Calculated properties

r²SCAN on r²SCAN+rVV10 geometries gives an F atom (in CHF2; bonded to C; accepting an H bond from O; one of 2 alike) of reacted CF2 (turned into CHF2 (with H from the slab, on O)) on TiN(111), with a full layer of O in the places of the next N, and H on one O in three (coverage 1.08 per nm²) (remark: an idealized termination; other products may be lower; the hole is probably overscreened in this small cell) a final-state partial charge on F from Bader analysis, including the charge of the core hole of 0.04 e and an adsorbate's uptake of Bader electrons in response to core ionisation (overstates the charge transfer) of 0.36. r²SCAN on r²SCAN+rVV10 geometries predicts that an F atom (bonded to Ge of the surface; F-surface Ge 1.80 Å) of reacted XeF2 (split into Xe (with no bond to the surface) and 2 × F (on Ge)) on Ge(100)-(2×1), with one H on each dimer atom (coverage 0.78 per nm²) (remark: other products may be lower) has a Bader charge on F in the ground state of -0.78 e, a final-state partial charge on F from Bader analysis, including the charge of the core hole of -0.04 e and an adsorbate's uptake of Bader electrons in response to core ionisation (overstates the charge transfer) of 0.25. r²SCAN on r²SCAN+rVV10 geometries predicts that an F atom (bonded to C) of intact adsorbed CHF3 on clean m-HfO2(001) (coverage 0.95 per nm²) (remark: the surface is metastable, as it has a lower form; a bond of the surface opens) has a Bader charge on F in the ground state of -0.65 e, a final-state partial charge on F from Bader analysis, including the charge of the core hole of 0.09 e and an adsorbate's uptake of Bader electrons in response to core ionisation (overstates the charge transfer) of 0.11. r²SCAN on r²SCAN+rVV10 geometries gives an F atom (in F5Mo; bonded to Mo, and to 2 La of the surface; F-Mo 1.93 Å, F-surface La 2.84 to 2.87 Å; one of 2 alike) of reacted MoF6 (split into F5MoO (with O from the slab, on La) and F (on La)) on bare hexagonal La2O3(0001) (coverage 0.83 per nm²) (remark: other products may be lower; a little less sure, as it converged slowly) a final-state partial charge on F from Bader analysis, including the charge of the core hole of -0.01 e and an adsorbate's uptake of Bader electrons in response to core ionisation (overstates the charge transfer) of 0.20. r²SCAN on r²SCAN+rVV10 geometries gives a surface F atom (bonded to Si, and to Ta of the adsorbate; 0.5 Å below the adsorbate-free surface's top heavy atom) beside intact adsorbed TaCl5 on (101) face of alpha-cristobalite (SiO2) bearing 4.9 fluorine atoms per square nanometer (coverage 0.61 per nm²) a Bader charge on F in the ground state of -0.86 e and a final-state partial charge on F from Bader analysis, including the charge of the core hole of -0.06 e. DFT (r2SCAN) predicts that an additional F atom in a-W4N (in one cell, at the highest saddle of the easiest endless path, with nearby atoms W 2.03, W 2.05, W 2.38 Å away) (remark: a learned potential made the glass) has a F Bader charge of -0.81 e, an approximate partial atomic volume of fluorine of 13.7 Å^3 and a largest displacement of any host atom (here W) of 0.75 Å. r²SCAN on r²SCAN+rVV10 geometries predicts that an F atom (in F3S, which has no bond to the surface; bonded to S; F-S 1.57 Å; one of 2 alike) of reacted SF6 (split into F3S (with no bond to the surface) and 3 × F (on Ga)) on clean (110) surface of GaAs (coverage 0.74 per nm²) (remark: other products may be lower; less sure, as electrons probably drifted into a level that the hole pulls down) has a final-state partial charge on F from Bader analysis, including the charge of the core hole of 0.02 e and an adsorbate's uptake of Bader electrons in response to core ionisation (overstates the charge transfer) of 0.38. r²SCAN on r²SCAN+rVV10 geometries predicts that an F atom (bonded to B; one of 3 alike) of intact adsorbed BF3 on Si(100)-2×1 surface saturated with H–Si–Si–NH2 dimers, all oriented the same way within a row (coverage 0.85 per nm²) has a Bader charge on F in the ground state of -0.86 e, a final-state partial charge on F from Bader analysis, including the charge of the core hole of -0.04 e, an adsorbate's uptake of Bader electrons in response to core ionisation (overstates the charge transfer) of 0.13 and a spread of initial-state F 1s binding-energy shifts over like sites (maximum minus minimum) of 0.27 eV.